DFT results

formula, space group, system, method, remark, formation energy [eV]
SrAg2Si2, I4/mmm, "neutral Ag-on-Si antisite, 25-atom cell, from the pure elements", RPBE+D3, doubtful: it includes the strain energy of another functional's geometry, 0.58
wurtzite AlN, P63mc, "neutral Al interstitial, 48-atom cell, Al-rich", PET-OMat-S+D3(BJ) (machine-learned potential), -, 8.37
gamma-Si3N4, Fd-3m, "neutral Si vacancy (4-fold site), 28-atom cell, Si-rich", PBE, -, 9.14
tetragonal ordered Sn0.125Ge0.125Si0.75, P-42m, "point defect V_Ge (q = 0), 32-atom cell, from the pure elements", PW91, doubtful: it includes the strain energy of another functional's geometry, 2.23
monoclinic ordered Ga0.4In0.6As, Cm, "point defect V_Ga (q = 0) (site 2 of 2), 40-atom cell, from the pure elements", LDA, doubtful: it includes the strain energy of another functional's geometry, 3.24
CdZn2O3, Cmc21, "neutral O vacancy (site 2 of 3), 24-atom cell, from the pure elements", r2SCAN, -, 3.30
SrPd2Ge2, I4/mmm, "neutral Pd vacancy, 25-atom cell, from the pure elements", PBEsol, -, 1.54
hexagonal TaW2N3, P-6m2, "point defect V_Ta (q = 0), 24-atom cell, from the pure elements", LAK, doubtful: it includes the strain energy of another functional's geometry, -0.66
K3ClI2, C2/m, "neutral O interstitial, under +2.4% of biaxial strain in the (11-20) plane (on the ordered crystal's own axes), 24-atom cell, from the pure elements", MACE-MPA-0 (machine-learned potential), doubtful, 0.32
MgGeTi2O6, R3, "neutral Ge vacancy, 40-atom cell, from the pure elements", MACE-MPA-0 (machine-learned potential), -, -1.09
tetragonal C3Si, P-4m2, "point defect Si_C (q = 0) (next to 2 C and 2 Si), under +1% of biaxial strain in the (001) plane, 32-atom cell, Si-rich", WC, doubtful: it includes the strain energy of another functional's geometry, 3.51
orthorhombic Ga5Al2Sb7, Imm2, "point defect Li_i (q = 0), 28-atom cell, from the pure elements", PBEsol, -, -0.10
orthorhombic W2MoGe2Si4, Fmm2, "point defect Ge_Si (q = 0) (next to 1 Ge, 3 Mo, 4 Si and 2 W), 27-atom cell, from the pure elements", SevenNet-l3i5 (machine-learned potential), -, 0.61
trigonal NbWS3Se, P3m1, "point defect Se_S (q = 0) (site 1 of 3), 24-atom cell, from the pure elements", PBE+D3(BJ), -, 0.51
monoclinic ordered In0.4Al0.6As0.2Sb0.8, Cm, "point defect Sb_Al (q = 0) (site 2 of 3), 30-atom cell, from the pure elements", SevenNet-l3i5 (machine-learned potential), -, 1.36
orthorhombic ordered TaW0.5Mo0.5C2, Amm2, "point defect W_Ta (q = 0) (site 1 of 2), 24-atom cell, from the pure elements", r2SCAN, -, 0.15